First-principles data

[optB88-vdW//rev-vdW-DF2] rock-salt scandium phosphide (remark: not checked against measurements): harmonic enthalpy of formation at 298 K (from solid Sc and black phosphorus) = -1.614 eV/atom
[r2SCAN + a Boltzmann size-effect model] L12 Zr3Al, J ∥ [001] on (110), single crystal, Fuchs-Sondheimer-type diffuse surfaces with p = 0 (remark: not checked against measurements; its bulk resistivity comes from a calculation that missed its lab check): thin-film resistivity at 295 K (5 nm thick) = 52.2 μΩ cm, thin-film resistivity at 295 K (10 nm thick) = 43.5 μΩ cm, thin-film resistivity at 295 K (20 nm thick) = 39.4 μΩ cm
[optB88-vdW//rev-vdW-DF2] divanadium phosphide (space group #62) (remark: not checked against measurements): energy of formation (from solid V and black phosphorus) = -0.8 eV/atom
[r2SCAN-D4//ωB97X-D3(BJ)] gas-phase dissociative ionization e⁻ + Hf(OMe)4(NCMe) → Hf(OMe)3(NCMe)⁺ + OCH3 + 2 e⁻, NCMe: acetonitrile (remark: not checked against measurements): thermochemical threshold energy at 0 K = 8.66 eV
[r²SCAN] underdense amorphous InGaZnO4 of density 5.24 g/cm³, Ga atom (bonded to 3 O and 1 H; to 4 O without the defect; 1.58 Å from the defect) at an O vacancy holding one H (charge +1; as H on metal; the missing O was bonded to 1 Ga and 2 Zn; nearest metals Ga at 1.6 Å, Zn at 2.0 Å, Zn at 2.1 Å, Zn at 3.4 Å and Ga at 3.6 Å) (remark: such values missed their lab check; a learned potential made the glass): quadrupole coupling C_Q of ⁷¹Ga = 22.0 MHz, field-gradient asymmetry η = 0.45
[LAK on r2SCAN geometries] non-crystalline Ga-Zn oxide of metal composition Ga:Zn = 1:1, H atom (neighbours Ga at 1.58 Å (which has 3 O), Zn at 2.10 Å (4 O); nearest O at 2.49 and 2.69 Å) at an O vacancy holding one H (charge -1; as H on metal; the missing O was bonded to 2 Ga and 1 Zn; nearest metals Ga at 1.9 Å, Zn at 1.9 Å, Ga at 2.4 Å, Zn at 3.2 Å and Ga at 3.3 Å) (remark: such values missed their lab check, which had only other elements; a learned potential made the glass; metals trap two of the electrons, and in HSE06 such forms are almost never as stable as charge +1): quadrupole coupling C_Q of ²H = 0.080 MHz, field-gradient asymmetry η = 0.08
[scalar-relativistic CCSD(T)] an isolated pair of neutral Se and Zr atoms, lowest electronic state found, relative to the separate atoms (remark: not checked against measurements): interaction energy (0.4 Å apart) = 4024.2 eV, interaction energy (0.45 Å apart) = 2901.8 eV, interaction energy (0.5 Å apart) = 2152.8 eV, interaction energy (0.6 Å apart) = 1141.9 eV, interaction energy (0.7 Å apart) = 652.4 eV, interaction energy (0.8 Å apart) = 401.0 eV
[transition-state theory on r2SCAN+rVV10] amorphous Al2O3 with 7.2 OH per nm², MoO2Cl2 adsorbed on a full inhibitor layer of butylamine (bound by BuNH2 + OH* → C4H10N* + H2O; 3.6 per nm²), 1.11 nm² cell, gas at 10 Pa (remark: not checked against measurements; one patch of a glass that a learned potential made; the slab has a lower form; with estimated vibrations): log10 of the equilibrium fractional coverage by the intact molecule, ignoring reactions (400 °C) = -6.4
[r2SCAN+rVV10] Al0.75Sc0.25N:Ga (16.7 cat%), layered hexagonal structure with the layers fixed flat, εxx = εyy = 0% referred to the wurtzite phase's (0001) plane, one SQS realization, Al28Sc12Ga8N48: effective coordination number of Al = 3.4, mean bond length of Al = 1.840 Å, effective coordination number of Ga = 3.3, mean bond length of Ga = 1.865 Å, effective coordination number of Sc = 4.3, mean bond length of Sc = 2.037 Å
[vdW-DF2] SiMe3(NMe2) adsorbed on bare cubic TaN(100), distorted, coverage 0.65 per nm², intact (remark: the same calculation in r2SCAN+rVV10 missed its lab check; the thin slab distorts; the surface is metastable, as it has a lower form; at best metastable, as a reacted form is lower in r2SCAN+rVV10): adsorption energy (negative if bound) = -0.76 eV
[scalar-relativistic PBE0] an isolated pair of neutral Ru atoms, lowest electronic state found, head-on collision, by centre-of-mass energy (remark: not checked against measurements): distance of closest approach (at 1000 eV) = 0.686 Å, distance of closest approach (at 3000 eV) = 0.4874 Å
[ωB97M-V/SMD//B3LYP-D4 with 12 explicit outer waters and a learned potential's vibrations] the aqueous conversion of [Zn(HO2)(OH)(H2O)3] (trigonal bipyramidal, singlet, ligand bound by 1 O, protonated at O) to [Zn(HO2)(OH)(H2O)2] (tetrahedral, singlet, ligand bound by 1 O, protonated at O), balanced by liquid water; ligand, in any protonation state: peroxide (remark: not checked against measurements; unsure by about 10 kJ/mol): standard Gibbs energy change at 25 °C = 8.0 kJ/mol
[B3LYP-D4/C-PCM] aqueous oxidation of the Si-H bond of Si(NH2)3-H (a cluster model of hydrogen-rich nitride or polysilazane) by HO2⁻, multistep oxidation in 1 M etchant with 3 extra explicit solvent waters (remark: this method missed its lab check): Gibbs energy rise at 25 °C (between the two points that set ωB97M-V's barrier) = 60.7 kJ/mol
[r2SCAN+rVV10] perovskite (SrTiO3)_8 containing 2 substitutional Zr at Ti positions, single SQS, fully relaxed, space group Cc, pseudocubic a ≤ b ≤ c (remark: not checked against measurements; omits the quantum motion that keeps real SrTiO3 non-polar; includes local shifts around the defects): mean polar displacement of Ti along a = 0.032 Å, mean polar displacement of Ti along b = 0.032 Å, mean polar displacement of Ti along c = 0.124 Å
[harmonic transition-state theory on RPBE//rev-vdW-DF2] the reaction CH2NH* → CHNH* + H* on N/Ti-terminated TiN(100): log10 of the forward rate constant in s⁻¹ (200 °C) = -2.4, log10 of the forward rate constant in s⁻¹ (300 °C) = 0.0, log10 of the forward rate constant in s⁻¹ (400 °C) = 1.7, log10 of the backward rate constant in s⁻¹ (300 °C, per site at unit coverages) = 6.5, log10 of the reaction probability per collision from the gas (300 °C) = -12.7
[scalar-relativistic CCSD(T)] single gas-phase pair of neutral Ru and Hg atoms, CM-frame energies, classical scattering off the repulsive wall of the lowest electronic state found (remark: not checked against measurements): momentum-transfer cross section (at 100 eV) = 5.52 Å²
[r2SCAN-D4//PBE0-D3(BJ)] gas-phase reaction RuH2(CO)4 + NH3 → RuH(NH2)(CO)4 + H2 (remark: not checked against measurements): reaction enthalpy at 298 K = 90.9 kJ/mol
[HSE] o-hafnium oxide (space group #29), In_i diffusion, path: the lowest for long-range travel along one line, charge +3 (remark: depends on the cell's size; not checked against measurements): migration barrier = 2.51 eV, migration volume (positive if pressure raises the barrier) = 0.9 Å³, slope of the migration barrier with tensile biaxial strain in the (001) plane = 3 meV/%, slope of the migration barrier with tensile strain under uniaxial stress along [100] = -25 meV/%
[rev-vdW-DF2] N-covered IrAl(110) surface with Al/Ir termination (atomic N adlayer), A = 1.02 nm² (remark: not checked against measurements): mean formation energy per adsorbate (1.0 per nm², against N2(g)) = 0.06 eV, mean formation energy per adsorbate (3.9 per nm², against N2(g)) = 0.15 eV
[r2SCAN+rVV10] hydrogenated amorphous silicon, with 10% H (modelled as H12Si108), reaction Si-Si + H2 → Si-H + H-Si of one molecule with one Si-Si bond, at one 2.44 Å bond picked as typical, with the attacked Si bonded to 4 Si, and the leaving Si to 4 Si at angles of 99°, 107° and 132° to the bond (remark: a learned potential made the glass; other bonds change too; some cells of the glass have a lower form; the highest of 4 saddles; rough, as the saddle's unstable mode wasn't resolved): zero-point correction to the transition-state energy (relative to the free gas and the empty glass) = 0.02 eV
[r2SCAN+rVV10//rev-vdW-DF2] surface reaction CO2_ads → CO_ads + O_ads on RhAl(110), Al/Rh termination (remark: the same calculation in rev-vdW-DF2 missed its lab check): activation barrier from the adsorbed reactant = 0.39 eV, energy of the transition state relative to the gas-phase reactant = -0.15 eV
[RPBE//rev-vdW-DF2] elementary step *NH → *H + *N on the Si-terminated (10-12) surface of TaSi2 (remark: not checked against measurements; the surface itself rearranges): reaction energy (each species adsorbed separately) = 0.30 eV
[r2SCAN ΔSCF on r2SCAN+rVV10 geometries] α-quartz SiO2(0001) with 9.7 geminal silanols per nm², Cl atom (bonded to Ta; Cl-Ta 2.31 Å; one of 4 alike) of intact adsorbed TaCl5, coverage 0.70 per nm² (remark: its lab check passed, but had no case like this): core-level Cl 2p3/2 binding energy (from the vacuum level of the adsorbate-free surface, calibrated to one measured line) = 204.75 eV
[RPBE] MoSi2 (space group I4/mmm), Mn on Mo's site (remark: not checked against measurements; it's magnetic in only some functionals): formation energy relative to that of Mn's most stable site (extreme Mo-rich limit, where a native defect costs no energy) = 2.81 eV, formation energy relative to that of Mn's most stable site (extreme Si-rich limit, where a native defect costs no energy) = 0.00 eV, formation energy relative to that of Mn's most stable site (chemical potentials midway between their two extremes) = 0.00 eV
[DD-RSH-CAM] AlSb (space group F-43m), As on Al's site (remark: spin-orbit coupling matters here, and is left out; a charge may not be stable): transition level above valence band (+2/+1) = 0.25 eV, transition level below conduction band (+2/+1) = 1.54 eV, transition level above valence band (0/-2) = 1.78 eV, transition level below conduction band (0/-2) = 0.01 eV
[r²SCAN] non-crystalline In-Zn oxide of metal composition In:Zn = 1:1, In atom (bonded to 6 O at 2.10 to 2.47 Å), pristine, quenched model 4 (remark: such values missed their lab check, which had only other elements; a learned potential made the glass): quadrupole coupling C_Q of ¹¹⁵In = 178 MHz, field-gradient asymmetry η = 0.36
[r²SCAN] Cu at the coincidence boundary between Ru (0001) and WC-prototype TaN (0001) terminated by Ta, solute coverage 1 atom per 1.01 nm², 16:13 coincidence cell, 13.9° rotation, TaN strained 2.2% and 2.2% (remark: not checked against measurements; an idealized interface, with no sites tried inside the TaN): segregation energy from a substitutional site in bulk Ru (negative if bound) (most stable site) = -0.73 eV
[r2SCAN+rVV10] monoclinic HfO2 (P21/c) alloyed with Ce at 6.25% of the metal sites, in-plane lattice fixed to the polar phase's (111) plane at -2% biaxial strain, most stable orientation of this phase, one Hf30Ce2O64 special quasirandom structure (remark: the monoclinic phase is strongly distorted): mean Born effective charge of Ce = 5.39 e, mean Born effective charge of Hf = 5.20 e, mean Born effective charge of O = -2.61 e
[HSE06 on r2SCAN geometries] non-crystalline Ga-Zn oxide of metal composition Ga:Zn = 1:5, Zn atom (bonded to 4 O at 1.93 to 2.06 Å) (the lower in coupling of 2 such), pristine, quenched model 1 (remark: such values missed their lab check; a learned potential made the glass): quadrupole coupling C_Q of ⁶⁷Zn = -15.6 MHz
[r²SCAN] O vacancy near the interface of orthorhombic Hf0.5Zr0.5O2(100) on amorphous SiO2, 1.8 Å into the orthorhombic Hf0.5Zr0.5O2 from interface 2, total charge +1, reaction: H in the O vacancy → the vacancy + H on a nearby anion (remark: one path at one site in one model; an end point may not be fully relaxed; the path dips below its start; not checked against measurements): forward barrier = 2.16 eV, reaction energy (final less initial state) = 1.28 eV
[r2SCAN+rVV10] isolated slab with 6 metal-atom layers built from bulk P42/nmc ZrO2 in the (101) orientation, hkl for a 3.6 × 3.6 × 5.2 Å cell, bare, 2 × (Zr → Al) and 1 V_O per 45 Å² cell, dopants mid-slab (remark: not checked against measurements; the doped film is only metastable): mean effective coordination number of Al = 4.0, mean bond length of Al = 1.800 Å, mean Bader charge of Al = 2.49 e, shortest distance from Al to Al = 5.45 Å, shortest distance from Al to O vacancy = 2.69 Å, mean change in the bond vectors far from the dopants = 0.15 Å
[HISS] a Si dangling bond (backed by two N and one O) with Sb in place of the Si near the interface of Si4O5N2 on Si(001), 1.9 Å into the amorphous Si4O5N2 from interface 1 (remark: one site in one model; not checked against measurements): passivation reaction energy (negative if exothermic) exchanging atoms with rhombohedral Sb and Si (Fermi level at mid-gap of Si) = 1.90 eV